Task: estimate the HSE06 result for In2GaPAs2 (P3m1).
Answer: theoretical band gap 0.52 eV

Q: What does LAK give for an alpha-Ge(001) slab (slab thickness 17.3 Å, H-passivated)?
A: The theoretical band gap is 1.06 eV.

Task: estimate the PBE result for an ordered HgSe₀.₄Te₀.₆(100) slab (C2) (slab thickness = 10.3 Å) (remark: doubtful: the cells may differ in a second way, such as a distortion that only some of them made, so their differences needn't come from the stated change).
Answer: theoretical band gap 1.17 eV

Q: What does PBEsol give for the (110) surface of VRuSi (F-43m) (6.0 Å film)?
A: The theoretical band gap is 0.00 eV.